Simulation summary

At the r2SCAN on HSE06 geometries level, interstitial H next to interstitial O in α-Al2O3 (space group R-3c) (charge 0, spin 1/2, about C1 symmetry, nucleus: O with 4 Al at 1.83 to 2.04 Å, 3.81 Å from the atom with the most spin) (remark: this charge is never the stable one) shows a ¹⁷O C_Q of 2.42 MHz and a ∫(ρ↑ − ρ↓) dV over the atom's Voronoi cell of 0.027 electrons.